Calculated properties

compound  symmetry  system  method  remark  result
Au<sub>2</sub>Cs<sub>3</sub>  Pnma  (100)-oriented surface  DFT (r2SCAN)  on (100), next to Au and Cs  r2SCAN E<sub>act</sub> for surface dissociation of H<sub>2</sub> (gas-phase initial state) 0.423 eV; r²SCAN co-adsorption energy of adjacent H<sub>2</sub> fragments -0.50 eV; r2SCAN TS energy for H<sub>2</sub> dissociation relative to the gas-phase molecule and clean surface 0.42 eV
Zn<sub>3</sub>CdS<sub>4</sub>  I-42m  (102)-oriented surface  DFT (r2SCAN)  on (102), next to S and Zn  r2SCAN E<sub>act</sub> for surface dissociation of H<sub>2</sub> (gas-phase initial state) 1.068 eV; dissociation barrier of adsorbed H<sub>2</sub> (r2SCAN) 1.15 eV; r2SCAN TS energy for H<sub>2</sub> dissociation relative to the gas-phase molecule and clean surface 1.07 eV; r²SCAN co-adsorption energy of adjacent H<sub>2</sub> fragments 0.85 eV
L10 NiFe  -  (101)-oriented surface  DFT (r2SCAN)  on (101), with the saddle 0.10 eV below the gas  r2SCAN E<sub>act</sub> for surface dissociation of H<sub>2</sub> (gas-phase initial state) 0 eV
Mn7GeN2  Fm-3m  (100) surface  DFT (r2SCAN)  on the Mn3Ge side of (100), next to Mn  r2SCAN E<sub>act</sub> for surface dissociation of H<sub>2</sub> (gas-phase initial state) 0.009 eV; r2SCAN TS energy for H<sub>2</sub> dissociation relative to the gas-phase molecule and clean surface 0.01 eV; r²SCAN co-adsorption energy of adjacent H<sub>2</sub> fragments -0.75 eV
AlZr<sub>2</sub>Ge  P2<sub>1</sub>/m  (10-1)-oriented surface  DFT (r2SCAN)  on (10−1), with the saddle 0.12 eV below the gas  r2SCAN E<sub>act</sub> for surface dissociation of H<sub>2</sub> (gas-phase initial state) 0 eV
AuSmGe  P6<sub>3</sub>mc  (10-12)-oriented surface  the study of a molecule's splitting in DFT (r2SCAN, on a path from the gas that only a learned potential relaxed)  on the Au side of (10−12)  r2SCAN E<sub>act</sub> for surface dissociation of H<sub>2</sub> (gas-phase initial state) 0 eV
Fe3GaSi2  P6/mmm  (10-10) surface  DFT (r2SCAN)  on the FeGa side of (10−10), with the saddle 0.40 eV below the gas  r2SCAN E<sub>act</sub> for surface dissociation of H<sub>2</sub> (gas-phase initial state) 0 eV
Bi5S8  F-43m  (100) surface  DFT (r2SCAN)  on (100), nearest to S  r2SCAN E<sub>act</sub> for surface dissociation of H<sub>2</sub> (gas-phase initial state) 0.918 eV; r2SCAN TS energy for H<sub>2</sub> dissociation relative to the gas-phase molecule and clean surface 0.92 eV